crystal & system & theory & remark & quadrupole coupling C_Q of ¹⁷O [MHz] \\
\hline
amorphous InGaZnO_x (In/Ga/Zn molar ratio 2/1/2) & O atom (bonded to 2 In and 1 Ga at 1.85 to 2.07 Å), defect-free, quenched sample 6 & LAK on r2SCAN geometries & such values missed their lab check; a learned potential made the glass & 4.50 \\